[PET-OMat-S (machine-learned potential)] Hf1 O4 Sn1 (space group I41/a) (remark: doubtful: the cell and its end members may not have kept one structure): energy of mixing from HfO2 and SnO2 in the P42/nmc structure = -13.81 meV/atom